First-principles data

compound	system	theory	min. d(Zn–F), adsorbate Zn to surface F [Å]	largest Δd(Zn-C) on adsorption [Å]
ZnEt2 adsorbed on GaN(10-10), with one F on each top Ga and one H on each top N	intact molecule, surface coverage 1.01 nm^-2	r²SCAN+rVV10	2.47	0.021